First-principles data

PET-OMAD-S (machine-learned potential) predicts that Ge1 Si5 [P3m1, trigonal] (uniaxial [0001] strain of +1%) has an E(ε) − E(0) of 0.992 meV atom⁻¹ and a uniaxial stress (tension positive) of 1.513 GPa.
GW (G₀W₀@LDA) predicts that WSeTe [P63mc] (remark: doubtful) has a computed Eg of 0.92 eV.
r²SCAN predicts that Ir1 Mn2 Pd1 [P4/mmm, tetragonal] (remark: doubtful) has a density of states within about 0.4 eV of the Fermi energy of 0.664 states/eV per atom.
LDA gives Ge1 O4 Ti1 [Cmmm, orthorhombic] (with the lattice vectors of ZrGeO4) a computed Eg of 0.84 eV.
SevenNet-0 (machine-learned potential) predicts that Ga4 N3 Sb1 [P3m1, trigonal] (at 2 GPa) has a volume of 15.1 A^3/atom.
r²SCAN gives Hf1 O4 Zr1 [I41/a, tetragonal] (uniaxial [001] strain of +1.5%) a me* of 0.94 m0.
PET-MAD-S 1.6 (machine-learned potential) predicts that Ge1 Sb2 Se2 Te2 [I-4m2, tetragonal] has a volume of 29.6 A^3/atom.
GGA-PBEsol gives Al2 Cu9 Ru1 [P-3m1, trigonal] (at 2.5 GPa) a volume of 11.8 A^3/atom.